Task: estimate the r2SCAN result for Ba3MgSb2O9 (P-3m1) (at 300 K).
Answer: frequency below which heat is carried (50%) 61 cm-1 and frequency below which heat is carried (90%) 186 cm-1

Task: estimate the r2SCAN result for BaNd2Sc2O7 (P42/mnm) (at 600 K).
Answer: frequency below which heat is carried (50%) 51 cm-1 and frequency below which heat is carried (90%) 242 cm-1

Q: What does r2SCAN give for TiS (P-6m2) (at 300 K)?
A: The frequency below which heat is carried (50%) is 182 cm-1 and the frequency below which heat is carried (90%) is 269 cm-1.

Task: estimate the r2SCAN+U result for Mg2VO3 (Immm) (300 K).
Answer: frequency below which heat is carried (50%) 133 cm-1 and frequency below which heat is carried (90%) 315 cm-1

Task: estimate the r2SCAN result for Y2SiO4(CO3) (P-1) (600 K).
Answer: frequency below which heat is carried (50%) 70 cm-1 and frequency below which heat is carried (90%) 242 cm-1

Q: What does r2SCAN give for La2SeSF2 (P4mm) (300 K)?
A: The frequency below which heat is carried (50%) is 59 cm-1 and the frequency below which heat is carried (90%) is 142 cm-1.

Q: What does r2SCAN+rVV10 give for CsAs4O6I (P6/mmm) (300 K)?
A: The frequency below which heat is carried (50%) is 102 cm-1 and the frequency below which heat is carried (90%) is 214 cm-1.

Q: What does r2SCAN give for CaPdPt2O6 (Cmmm) (at 600 K)?
A: The frequency below which heat is carried (50%) is 76 cm-1 and the frequency below which heat is carried (90%) is 187 cm-1.

Q: What does r2SCAN+U give for WMoF6 (R-3) (at 600 K)?
A: The frequency below which heat is carried (50%) is 51 cm-1 and the frequency below which heat is carried (90%) is 142 cm-1.

Q: What does r2SCAN give for O3-NaRhO2 (600 K)?
A: The frequency below which heat is carried (50%) is 135 cm-1 and the frequency below which heat is carried (90%) is 217 cm-1.

Task: estimate the r2SCAN+U result for AgNiAuF6 (P-31c) (300 K).
Answer: frequency below which heat is carried (50%) 37 cm-1 and frequency below which heat is carried (90%) 111 cm-1

Q: What does r2SCAN+rVV10 give for LiZnPSe4 (I-4) (300 K)?
A: The frequency below which heat is carried (50%) is 32 cm-1 and the frequency below which heat is carried (90%) is 72 cm-1.

Q: What does r2SCAN give for GdY3O6 (C2) (600 K)?
A: The frequency below which heat is carried (50%) is 55 cm-1 and the frequency below which heat is carried (90%) is 101 cm-1.

Task: estimate the r2SCAN+U result for V2Si2O7 (P-1) (at 300 K).
Answer: frequency below which heat is carried (50%) 86 cm-1 and frequency below which heat is carried (90%) 315 cm-1

Task: estimate the r2SCAN+U result for Sr2MnHfO6 (C2/m) (at 600 K).
Answer: frequency below which heat is carried (50%) 148 cm-1 and frequency below which heat is carried (90%) 405 cm-1

Q: What does r2SCAN+U give for Ba3Mn2O6 (I4/mmm) (300 K)?
A: The frequency below which heat is carried (50%) is 61 cm-1 and the frequency below which heat is carried (90%) is 257 cm-1.